DFT results

formula; symmetry; system; method; result
BaCaZnBi2; Cmc21; -; DFT (r2SCAN); volume per atom 33.4 Å³ per atom
MoAlSb; I4mm; -; vdW-DF; DOS within ~0.4 eV of EF 0.214 states/eV per atom
Al2NP; P3m1; -; DFT (PBEsol); formation energy from the elements -0.71 eV atom⁻¹
GaAl2PAs2; I-4m2; [001] axis strained uniaxially by -1%; PET-MAD-S 1.6 (machine-learned potential); "lattice thermal conductivity (κxx + κyy + κzz)/3 at 300 K 34.93 W/(m K); κph(300 K) perpendicular to the c axis 39.65 W/(m K); average κL at 300 K (isotopically pure) 35.44 W/(m K)"